Simulation summary

The N interstitial in zinc blende SiC was studied in r²SCAN with HSE06 band edges (remark: a lower state may be missing), where its transition level above valence band (+2/+1) equals 0.54 eV, its transition level below conduction band (+2/+1) equals 1.68 eV, its transition level above valence band (+1/0) equals 1.25 eV and its transition level below conduction band (+1/0) equals 0.98 eV.
Within r²SCAN+rVV10, the H adatom on free-standing monolayer SnSe (puckered) (remark: such values missed their lab check) is found to have a transition level above valence band (+1/-1) of 0.66 eV, a transition level below conduction band (+1/-1) of 0.73 eV and a transition level relative to the vacuum level (+1/-1) of -4.00 eV.
Within r2SCAN meta-GGA, the B interstitial in zinc blende SiGe (atomically ordered alloy, global-minimum geometry for each charge state q) (remark: not checked against measurements) is found to have a transition level above valence band (+1/-1) of 0.44 eV, a pressure coefficient of the transition level's height above the valence band (+1/-1) of 9 meV/GPa and a pressure coefficient of the transition level's depth below the conduction band (+1/-1) of -26 meV/GPa.
Within DD-RSH-CAM, the Fe interstitial in AlSb (remark: a lower state may be missing; spin-orbit coupling matters here, and is left out; not converged with the cell's size; less sure for a partly filled d or f shell; this method missed its lab check) is found to have a transition level above valence band (+2/+1) of 0.64 eV and a transition level below conduction band (+2/+1) of 1.15 eV.
Within DD-RSH-CAM, Ta on the Ti site in tetragonal perovskite BaTiO$_3$ (remark: the perfect host is probably unstable at 0 K; spin-orbit coupling matters here, and is left out; less sure for a partly filled d or f shell; this method missed its lab check) is found to have a transition level above valence band (+1/0) of 3.56 eV and a transition level below conduction band (+1/0) of 0.79 eV.
The Ru interstitial in t-ZrO$_2$ was studied in DD-RSH-CAM (remark: a lower state may be missing; less sure for a partly filled d or f shell; a charge may not be stable; this method missed its lab check), where its transition level above valence band (+2/+1) equals 4.99 eV, its transition level below conduction band (+2/+1) equals 1.67 eV, its transition level above valence band (+1/0) equals 5.02 eV and its transition level below conduction band (+1/0) equals 1.64 eV.
amorphous GeSe$_2$ with one added Co atom (mean over the most stable site of each cell) was studied in HSE06 on r²SCAN geometries (remark: not checked against measurements; a learned potential made the glass; the guest binds to a flaw of the glass in some cells; this method may prefer other sites), where its transition level above valence band (+2/0) equals 0.42 eV.
Within G0W0@r²SCAN + r²SCAN relaxation energies, the W interstitial in tetragonal PbTiO$_3$ [#99] (remark: a lower state may be missing; spin-orbit coupling matters here, and is left out; less sure for a partly filled d or f shell; an unsure finite-size correction; the host's gap is unsure; the guest may have taken a host atom's site; not converged with the cell's size; not checked against measurements) is found to have a transition level above valence band (+6/+5) of 2.16 eV.
Within r2SCAN meta-GGA, an As-site vacancy in AlAs (ground-state configuration in each charge state) (remark: not checked against measurements) is found to have a transition level above valence band (+1/-1) of 1.11 eV, a pressure coefficient of the transition level's height above the valence band (+1/-1) of -41 meV/GPa and a pressure coefficient of the transition level's depth below the conduction band (+1/-1) of 21 meV/GPa.
Within HSE06 hybrid DFT, interstitial H next to interstitial O in InGaZnO4 [P2/m] (with its cations ordered, net spin 0 μB at charge +1 and 1 μB at charge 0, in a metastable form at charge +1) (remark: one charge is never the lowest (negative U)) is found to have a transition level above valence band (+1/0) of 2.36 eV and a transition level below conduction band (+1/0) of 0.66 eV.
Si on O's site in rhombohedral YOF [R-3m] was studied in DD-RSH-CAM (remark: the host's gap may be too wide), where its transition level above valence band (+5/+2) equals 5.40 eV, its transition level below conduction band (+5/+2) equals 3.13 eV, its transition level above valence band (-1/-2) equals 6.14 eV and its transition level below conduction band (-1/-2) equals 2.38 eV.
Within DD-r²SCAN, a pair made of N on the O site and N on the O site in rutile SnO$_2$ (ground-state configuration in each charge state) (remark: its two charges lie on unlike sites or axes; not checked against measurements) is found to have a transition level above valence band (+2/0) of 2.37 eV, a pressure coefficient of the transition level's height above the valence band (+2/0) of 1 meV/GPa and a pressure coefficient of the transition level's depth below the conduction band (+2/0) of 53 meV/GPa.
Within DD-RSH-CAM + a hydrogenic model with r²SCAN's band mass, La on the Cd site in zinc blende CdS [#216] (remark: less sure for a partly filled d or f shell; this method missed its lab check) is found to have a transition level above valence band (+1/0) of 2.65 eV and a transition level below conduction band (+1/0) of 0.03 eV.
Within HSE06 hybrid DFT, B on the Se site in GeAsSe [#52] (remark: a charge may not be stable) is found to have a transition level above valence band (-1/-3) of 2.20 eV and a transition level below conduction band (-1/-3) of 0.11 eV.
Within r2SCAN meta-GGA, Al on a lattice site in C [#227] (ground-state configuration in each charge state) is found to have a transition level above valence band (0/-1) of 0.56 eV, a pressure coefficient of the transition level's height above the valence band (0/-1) of 0 meV/GPa and a pressure coefficient of the transition level's depth below the conduction band (0/-1) of 5 meV/GPa.
a single Ga interstitial in amorphous SiOₓ, x = 1.5 (mean over the most stable site of each cell) was studied in r²SCAN+rVV10 on r²SCAN geometries (remark: not checked against measurements; the glass is a bond-switching model; charge or spin leaves the guest in some cells; a charge between them is left out, as it didn't stay on the guest; inside a band), where its transition level above valence band (+3/+1) equals -0.97 eV.
Within r²SCAN+rVV10 on r²SCAN geometries, an extra In atom in amorphous silicon oxycarbide with 9% C and no H (mean over cells' lowest sites) (remark: not checked against measurements; the glass is a bond-switching model; charge or spin leaves the guest in some cells) is found to have a transition level above valence band (+1/0) of 3.78 eV.
N on O's site in amorphous In-Ga-Zn oxide (In:Ga:Zn = 2:3:1) (at an O site originally bonded to Ga at 1.87 Å, In at 2.12 Å, In at 2.14 Å) was studied in HSE06 hybrid DFT (remark: a learned potential made the glass; not checked against measurements, and a related check on crystals missed; one site in one model), where its transition level above valence band (+1/-1) equals 1.97 eV.
Ru on the Y site in YAG (Y$_3$Al$_5$O$_{12}$) was studied in r²SCAN with HSE06 band edges (remark: less sure for a partly filled d or f shell; the host's gap may be too narrow), where its transition level above valence band (-1/-2) equals 5.47 eV and its transition level below conduction band (-1/-2) equals 0.78 eV.
Within r²SCAN+rVV10 on r²SCAN geometries, copper interstitial in hydrogenated silicon nitride glass (SiN:H), 20 at.% hydrogen (mean over the most stable site of each cell) (remark: not checked against measurements; the glass is a bond-switching model; the guest binds to a flaw of the glass in some cells) is found to have a transition level above valence band (+1/-1) of 2.19 eV.
Within HSE06 hybrid DFT, O interstitial in amorphous In-Zn-O (In:Zn = 1:1) (site whose relaxed q = 0 state is a peroxy group, bonds in Å: first O to Zn 2.02 and In 2.24, second O to In 2.19 and 2.32) (remark: a learned potential made the glass; not checked against measurements, and a related check on crystals missed; one site in one model; includes a lasting rearrangement of the glass) is found to have a transition level above valence band (0/-2) of 1.51 eV.
Within HSE06 hybrid DFT, a pair made of N on the O site and F on the O site in α-Al$_2$O$_3$ (ground-state configuration in each charge state) (remark: its two charges lie on unlike sites or axes; not checked against measurements) is found to have a transition level above valence band (+1/0) of 2.36 eV, a pressure coefficient of the transition level's height above the valence band (+1/0) of 0 meV/GPa and a pressure coefficient of the transition level's depth below the conduction band (+1/0) of 52 meV/GPa.
The W interstitial in trigonal LiNbO$_3$ was studied in DD-RSH-CAM (remark: a lower state may be missing; spin-orbit coupling matters here, and is left out; less sure for a partly filled d or f shell; this method missed its lab check), where its transition level above valence band (+1/0) equals 5.19 eV and its transition level below conduction band (+1/0) equals 1.10 eV.
Within DD-RSH-CAM, the Cl interstitial in zinc blende BP (remark: a lower state may be missing; this method missed its lab check) is found to have a transition level above valence band (+1/0) of 1.38 eV and a transition level below conduction band (+1/0) of 0.57 eV.